Computed values

the (201) La2Pd2In surface (space group P4/mbm, no. 127) (Pd termination above La) was studied in r²SCAN, where its vacuum work function equals 3.07 eV.

The (112) surface of La2Ni4GaP3 (space group P-4m2) (ending in NiP over La2Ni2GaP) was studied in r²SCAN, where its average surface stress (f_xx + f_yy)/2 (positive in tension) equals 1.0 N/m.

the (10-11) Sc3MoO6 surface (space group R-3, no. 148) (a half layer of Mo termination above O) was studied in r²SCAN+U, where its E_surf equals 2.04 J/m2.

A lithium antisite on the aluminum site in lithium aluminum nitride (space group Ia-3, no. 206) was studied in r²SCAN with HSE06 band edges, where its N_unpaired (q = +2) equals 0.00, its N_unpaired (q = 0) equals 2, its N_unpaired (q = -1) equals 1 and its N_unpaired (q = -2) equals 0.00.

Within r²SCAN, the (110) CaCuRhO4 surface (space group Imma, no. 74) (a half layer of Ca termination above 2 O) is found to have an E_surf of 1.12 J/m2.

Within r²SCAN, the (100) YCo2AsN surface (space group Cmcm, no. 63) (YCo2AsN termination above YCo2AsN) is found to have a vacuum work function of 4.14 eV.

the (010) Ga2AlN3 surface (space group Imm2, no. 44) (GaN termination above AlN, from the bulk band edges) was studied in HSE06, where its ionization potential (IP) equals 6.67 eV.

The (101) surface of MgTi5O10 (space group P21/m) (ending in 4 O over MgTiO2) was studied in r²SCAN, where its E_surf equals 0.89 J/m2.

Within r²SCAN, a random alloy of Zr0.975Si0.025O2 (space group P21/c) is found to have a mixing energy per atom (ΔE_mix) of 15.4 meV per atom, a regular-solution interaction parameter of 1.901 eV per shared site, a crystal density of 5.72 g cm⁻³ and a relative volume deviation from Vegard's law of 0.7 %.

the (110) TmNi4Au surface (space group F-43m, no. 216) (a half layer of Ni termination above TmNi2Au) was studied in r²SCAN, where its E_surf equals 2.00 J/m2.

Within DD-RSH-CAM, an oxygen vacancy in Na2PdO2 (space group Immm, no. 71) is found to have an acceptor level (−/0) above E_v of 3.30 eV and an acceptor level (−/0) below E_c of 1.55 eV.

Within r²SCAN+rVV10, a random alloy of Cd0.25Mn0.75Se (space group F-43m) is found to have a site-averaged size of the atomic-sphere spin moment on manganese of 4.24 μ_B.

A silver vacancy in Ba4AgAuO6 (space group Cmcm, no. 63) was studied in r²SCAN with HSE06 band edges (remark: further charges may be stable), where its emission FWHM at room temperature for electron capture in charge state 0 equals 0.46 eV.

Within r²SCAN with HSE06 band edges, a nitrogen substitutional on oxygen in ZnPt3O6 (space group Cmmm, no. 65) (8p site (0.21, 0.37, 0)) is found to have an acceptor level (−/0) above E_v of 0.22 eV and an acceptor level (−/0) below E_c of 1.01 eV.

Within r²SCAN, CuB2S4O16 (space group P-1, no. 2) is found to have an energy above the convex hull of 0.0 meV per atom, a cohesive energy per atom of 4.71 eV atom⁻¹ and a crystal density of 2.84 g cm⁻³.

Within r²SCAN+rVV10 with HSE06 band edges, a lithium substitutional on cadmium in cadmium tin phosphide chalcopyrite (at the defect's most favorable μ limit) is found to have a defect formation energy E^f for a mid-gap Fermi level of 0.53 eV.

A vacancy of Si next to interstitial O in zinc-blende SiGe (space group F-43m) (an ordered alloy) was studied in r²SCAN (remark: v_Si–O_i(0) can rearrange into a lower defect), where its association energy ((V_Si–O_i)^× formed from V_Si^× + O_i^×, positive means attraction) equals 1.12 eV.

The (100) surface of Pd2B (space group Pnnm) (ending in half a plane of Pd over B, 2 Pd and B) was studied in r²SCAN, where its average surface stress (f_xx + f_yy)/2 (positive in tension) equals 1.4 N/m.

O vacancy in HfZrO4 (space group Cmmm) (site 4j at 0 0.19 0.5) was studied in r²SCAN with HSE06 band edges (remark: further charges may be stable), where its PL FWHM (300 K, hole capture, initial charge +1) equals 0.63 eV.

Within HSE06, Mg on Ga's site next to interstitial Li in wurtzite GaN (space group P63mc) (remark: shallow levels aren't counted) is found to have an equilibrium charge state over the whole gap of 0 e.

A tellurium substitutional on antimony in orthorhombic antimony trisulfide (Wyckoff site 4c, atomic coordinates 0.03, 0.25, 0.17) was studied in r²SCAN+rVV10 with HSE06 band edges, where its emission FWHM at room temperature for electron capture in charge state 0 equals 0.39 eV.

Interstitial Te in Mg3CdTe4 (space group P-43m) (in the growth that favours it most) was studied in r²SCAN+rVV10 with HSE06 band edges, where its defect formation energy E^f for a mid-gap Fermi level equals 1.77 eV.

the (111) lead sulfide surface (space group Cmcm, no. 63) (PbS termination above PbS) was studied in r²SCAN+rVV10, where its E_surf equals 0.41 J/m2.

Si vacancy in Cu2ZnSiTe3S (space group Cm) was studied in r²SCAN with HSE06 band edges, where its N_unpaired (q = +2) equals 0.00, its N_unpaired (q = +1) equals 1, its N_unpaired (q = 0) equals 0.00, its N_unpaired (q = -1) equals 1, its N_unpaired (q = -3) equals 1 and its N_unpaired (q = -4) equals 0.00.

Within r²SCAN, the (110) gadolinium hexaboride surface (space group Pm-3m, no. 221) (a half layer of GdB2 termination above 2 B) is found to have a site-projected magnetic moment of the outermost Gd atoms of 6.94 μ_B.

The potassium self-interstitial in K3Au3Sb2 (space group R-3m, no. 166) (at the defect's most favorable μ limit) was studied in r²SCAN+rVV10 with HSE06 band edges, where its formation energy (charge +1, Fermi level at VBM) equals 0.11 eV and its formation energy (charge 0, Fermi level at VBM) equals 1.49 eV.

A silicon substitutional on aluminum in Ba3Al2F12 (space group Pnnm, no. 58) was studied in r²SCAN with HSE06 band edges, where its transition level (−/+) above E_v equals 7.01 eV and its transition level (−/+) below E_c equals 2.20 eV.

the (1-11) Zr3(AsO4)4(O2)2 surface (space group P-1, no. 2) (O (out of 3 O) termination above 2 O (out of 3 O) and O) was studied in r²SCAN, where its outward relaxation of surface O atoms relative to the slab center equals -0.20 Å.

Within r²SCAN, the (001) NbGa2Al surface (space group I-4m2, no. 119) (GaAl termination above NbGa) is found to have a vacuum work function of 4.32 eV.

A gallium vacancy in Rh2O3(II)-type gallium oxide was studied in HSE06, where its transition level (−/+) above E_v equals 1.95 eV, its transition level (−/+) below E_c equals 2.34 eV, its transition level (3−/−) above E_v equals 2.14 eV and its transition level (3−/−) below E_c equals 2.16 eV.

Within r²SCAN+rVV10, a (001)-oriented surface of potassium oxopentachlororhenate(V) (space group Pnma, no. 62) (Cl termination above O, Cl and Cl) is found to have an occupied surface-state energy relative to the VBM of 0.16 eV and an average surface stress (f_xx + f_yy)/2 (positive in tension) of 0.0 N/m.

Within r²SCAN with HSE06 band edges, Ba on Rb's site in Rb2NaAl6F21 (space group C2) (remark: further charges may be stable; By its imaginary polar vibration the perfect crystal would distort at 0 K, and these numbers are for the undistorted form) is found to have a N_unpaired (q = +1) of 0.00 and a N_unpaired (q = 0) of 1.